Computed values

compound  symmetry  system  functional  remark  result
SrZn2O3  Immm  substitutional Al on the Zn site (AlZn)  DD-RSH-CAM  -  (1+/0) donor level above the valence band 4.37 eV; donor ionization energy (1+/0) 0.01 eV
CuNbO3  P21/c  substitutional Mg on the Cu site (MgCu)  HSE06  further charges may be stable  (1+/0) donor level above the valence band 1.82 eV; donor ionization energy (1+/0) 0.00 eV
La2Si3O9  C2/m  (001) surface, ending in half a plane of O over 2 O and Si, from the bulk band edges  HSE06  -  E_vac − E_CBM 1.38 eV
Hf2S(0001) surface  P-3m1  top layer a half-occupied layer of S, then Hf  r2SCAN  -  outward relaxation of surface S atoms relative to the slab center -0.07 Å